Q: What does r2SCAN+rVV10 give for a bilayer of α-In2Se3-type Ga2Se3 (fourfold side down) on α-In2Se3-type Ga2Se3 (fourfold side up) sliding from AcBbA BaAcB to AcBbA CbBaC stacking (sites lettered from the bottom, anions in capitals) (remark: not checked against measurements; rough, as the fitted sliding curve is poor; the shear stress is rough)?
A: The peak interlayer shear stress (out of AcBbA CbBaC stacking) is 303 MPa.

Task: estimate the r2SCAN+rVV10 result for a sliding vdW homobilayer of InSe (0° twist, initial stacking AbbA BccB, final stacking AbbA CaaC) (at +4% biaxial strain, sites lettered from the bottom, anions in capitals) (remark: not checked against measurements).
Answer: max. interlayer shear stress 360 MPa, monolayer (1L) 2D stiffness C11 46.3 N/m and monolayer (1L) 2D stiffness C12 10.0 N/m